tetragonal Al₂BAs₃ (I4̄m2), (100) surface plane, 7.5 Å film / r²SCAN / surface energy: 0.79 J/m2
orthorhombic scandium nickel arsenide (Sc₂NiAs) (Amm2), (010) surface plane, 5.5 Å film / r²SCAN+rVV10 / surface energy: 1.92 J/m2